We ran HSE06 hybrid DFT on trigonal WSn3S2Se6 in P3m1 (remark: doubtful: it includes the strain energy of another functional's geometry) and found that its heat of formation is -0.14 eV per atom.
We ran MACE-MPA-0+D3(BJ) (machine-learned potential) on Al6MoO12 in R-3 and found that its isotropic shear modulus μ (Hill approximation) is 106.4 GPa, its VRH Young's modulus is 275.3 GPa, its c11 is 360.1 GPa, its c12 is 136.1 GPa, its c13 is 167.2 GPa and its c33 is 334.9 GPa.
We ran DFT (PBEsol) on orthorhombic MoCoSi in Pnma and found that its heat of formation is -0.55 eV per atom.
We ran LDA+SOC on hexagonal WS2 in P-6m2 (under 3 GPa pressure) and found that its m_e* is 0.49 m₀.
We ran DFT (PBEsol) on monoclinic K4NiPdS4 in C2/m (-3.6% (001) biaxial strain) and found that its calculated minimum direct band gap is 1.026 eV.
We ran r2SCAN meta-GGA on monoclinic Ba2Bi2O7 in C2/m (-3.6% (010) biaxial strain, out-of-plane dimension fixed) and found that its m_e* is 0.63 m₀.
When monoclinic C10Br8N2 in P2_1/c (under 2 GPa pressure) is calculated with r2SCAN+D3(BJ)-ATM, the calculated band gap is 2.44 eV.
When cubic Zn6InO8 in Fm-3m (same cell size and shape as Cu6InO8) is calculated with r2SCAN meta-GGA (remark: doubtful: the average over energy may be far from the value at the Fermi level itself, and can even change the other way), the mean density of states in a window of roughly ±0.4 eV centred on E_F is 0.271 states/eV per atom.
When tetragonal TiRu4Al3 in P4/mmm is calculated with r2SCAN meta-GGA, the calculated band gap is 0.00 eV.
We ran TASK on BeTl2GeTe4 in Fmm2 and found that its calculated minimum direct band gap is 0.589 eV.
When cubic MoPtPdCu in F-43m is calculated with HSE06 hybrid DFT (remark: without LO-TO splitting), the highest-frequency Γ mode without LO–TO splitting is 183 1/cm.
We ran DFT-LDA on monoclinic Zr2SnTiTe8 in C2/m (+3% (001) biaxial strain) and found that its mean density of states in a window of roughly ±0.4 eV centred on E_F is 0.494 states/eV per atom.